| Compound | System | Functional | Remark | Result |
|---|---|---|---|---|
| amorphous InGaZnO4 with an amorphous SiO2 overlayer (model #2) | O vacancy with added F (charge +1; 1.9 Å into the amorphous InGaZnO4 from the interface; nearest its centre are F at 0.0 Å, Zn at 2.2 Å and In at 2.3 Å) in a stack | PBEsol on HSE06 geometries | atoms' shifts narrowly missed their lab check; one small model of the interface | defect-induced O 1s core-level binding-energy shift without final-state effects, for an individual atom 3.2 Å from the defect centre 0.04 eV; defect-induced In 3d core-level binding-energy shift without final-state effects, for an individual atom 3.2 Å from the defect centre 0.16 eV |
| nitrided SiO2 on the polar faces of 4H-SiC | interstitial H (charge +1; 1.4 Å into the amorphous SiO2 from the interface at the Si face (0001) of 4H-SiC; nearest its centre are H at 0.0 Å, O at 1.0 Å and Si at 2.4 Å) in a stack | PBEsol on HSE06 geometries | atoms' shifts narrowly missed their lab check; one small model of the interface | defect-induced O 1s core-level binding-energy shift without final-state effects, for an individual atom 1.0 Å from the defect centre 3.21 eV; defect-induced Si 2p BE shift without final-state effects (one atom 2.4 Å from the defect center, lower signed value of the 2 site types there) 1.12 eV; initial-state contribution to the defect-induced Si 2p binding-energy shift ΔE_B of an individual atom 2.4 Å from the defect center (algebraically higher of 2 distinct shifts at that distance) 1.29 eV; defect-induced O 1s core-level binding-energy shift without final-state effects, for an individual atom 2.5 Å from the defect centre 0.70 eV; defect-induced N 1s core-level binding-energy shift without final-state effects, for an individual atom 2.6 Å from the defect centre 0.74 eV; defect-induced O 1s core-level binding-energy shift without final-state effects, for an individual atom 2.7 Å from the defect centre 0.96 eV |
| HfO2/SiO2 on Si0.75Ge0.25(001) strained to Si | Si dangling bond (backed by two Ge and one O) with added S (charge 0; spin moment 1 μB; 0.8 Å into the amorphous SiO2 from the Si0.75Ge0.25/SiO2 interface at the channel's lower face; nearest its centre are Si at 1.0 Å, S at 1.0 Å and O at 2.3 Å) in a stack | PBEsol on HSE06 geometries | atoms' shifts narrowly missed their lab check; one small model of the interface; the alloy is an ordered stand-in | defect-induced O 1s core-level binding-energy shift without final-state effects, for an individual atom 4.4 Å from the defect centre -0.09 eV; defect-induced Hf 4f core-level binding-energy shift without final-state effects, for an individual atom 4.5 Å from the defect centre 0.00 eV; defect-induced O 1s core-level binding-energy shift without final-state effects, for an individual atom 4.5 Å from the defect centre -0.15 eV; defect-induced O 1s core-level binding-energy shift without final-state effects, for an individual atom 4.8 Å from the defect centre -0.18 eV; defect-induced Si 2p core-level binding energy shift (initial-state approximation, mean of 2 atoms at 4.8 Å from the defect centre) -0.07 eV |